- monoclinic ordered In₀.₅Al₀.₅Se [#9]: PBEsol volume 25.8 Å³ per atom
- monoclinic Rb₃La₃S₃Te₂Se [#8]: r2SCAN density 4.396 g/cm³, mean distance to the nearest neighbour 3.110 Å, lattice constant a 7.748 Å, lattice constant b 13.42 Å, lattice constant c 8.426 Å, β of the conventional cell 107.9 °
- rhombohedral TaS₂H [#160]: rev-vdW-DF2 volume 15.1 Å³ per atom
- cubic BaSrAuP [#216]: EV93 birefringence (extraordinary less ordinary index) 0.000
- wurtzite magnesium selenide, +1.5% biaxial strain in (112̄0), no Poisson relaxation: HSE06+BSE refractive index at 589 nm with excitons 2.454 [expt.: unstrained MgSe (phase not stated): refractive index = 2.44 (at 589 nm)]
- Ru2Cu [P-6m2]: rSCAN (remark: doubtful: it includes the strain energy of another functional's geometry) formation energy 0.18 eV per atom
- tetragonal beryllium selenide (BeSe) [#136], uniaxial strain ε = -2% along [001]: r2SCAN lattice constant a 6.306 Å, lattice constant c 3.596 Å, density 4.087 g/cm³, mean distance to the nearest neighbour 2.197 Å, shortest distance from Se to its first shell of neighbours 2.197 Å, longest distance from Se to its first shell of neighbours 2.264 Å [expt.: unstrained BeSe (sphalerite, F-43m): density = 4.315 g/cm³]
- cubic Ca₂ScTaO₆ [#225]: r2SCAN volume 12.8 Å³ per atom
- TiF [R-3m], +1% biaxial strain in the (0001) plane: r²SCAN+D3(BJ) energy relative to the unstrained cell 2.004 meV/atom, mean in-plane stress, positive in tension 2.618 GPa
- orthorhombic HfTaGa [#69]: r2SCAN lattice constant a 5.171 Å, lattice constant b 9.019 Å, lattice constant c 9.238 Å, density 13.23 g/cm³, mean distance to the nearest neighbour 2.706 Å
- tetragonal Sc₃Zr [#123]: rSCAN volume 24.3 Å³ per atom
- orthorhombic TiMoSi₄C₆ [#25]: MACE-MPA-0 (machine-learned potential) (remark: without LO-TO splitting) highest zone-center phonon frequency 794 cm⁻¹
- triclinic CsTaOI₃Br [#1]: r²SCAN+D3(BJ) mean electron effective mass 2.18 electron masses
- HfZrTiS6 [Cm]: MACE-MPA-0+D3(BJ) (machine-learned potential) volume 21.0 Å³ per atom
- monoclinic GaB₄As₅ [#8]: AM05 mean electron effective mass 0.29 electron masses
- tetragonal WRu₄Al₃ [#139], uniaxial strain ε = -1.5% along [100]: rev-vdW-DF2 density of states within about 0.2 eV of the Fermi level 0.325 states/eV per atom